Calculated properties

PBE0@PBE gives a sheet of HfSSe (P3m1) (layer count 2) a calculated band gap of 2.1 eV.
GGA-PBEsol gives a nitrogen dopant on a carbon site (N_C) (site 1 of 3) in Ta5ZrC6 (P-3m1) (1 in every 24 substituted) (remark: doubtful) a substitutional energy of -1.6 eV.
GGA-PBE gives MnZrBa2O6 (P4/mmm) (remark: not the ground state) a magnetic moment per atom of 0.3 μB/atom.
When PdMn (CuAuI type, P4/mmm) is measured, the ordered moment is 4.4 μB (for Mn, 298 K, neutron diffraction). LDA predicts that CsCl-type PdMn (remark: not the ground state) has a near-Fermi-level density of states (DOS, window half-width ≈ 0.2 eV) of 0.666 states/eV per atom, a spin polarization near EF of -60.59 % and a highest spin moment of any atom of 3.737 μ_B.